Calculated properties

MnGeN2 (space group R-3m) / SevenNet-l3i5 (machine-learned potential) (remark: not the ground state) / elastic modulus C44 68.77 GPa / max. Γ phonon freq. (computed cell) 743.5 cm^-1 / Poisson's ratio from the Hill-averaged bulk and shear moduli 0.295 / polycrystalline longitudinal sound velocity 5.589 km/s / polycrystalline transverse sound velocity 3.012 km/s / elastic Debye temperature θD 447.3 K
Zr4HfWN6 (space group C2/m) / vdW-DF-C09 (remark: doubtful: it includes the strain energy of another functional's geometry) / formation energy per atom -1.62 eV per atom